1. an O vacancy near the interface of amorphous Al2O3 on β-Ga2O3(-201), 2.6 Å into the amorphous Al2O3 from interface 2, at a site bonded to 3 Al: r2SCAN meta-GGA (remark: one site in one model; one charge is only metastable; includes a wider rearrangement of the stack; not converged with the cell's size; a lower structure may be missing; the same calculation in HSE06 missed its lab check) (+2/+1) CTL referenced to the VBM of β-Ga2O3 3.29 eV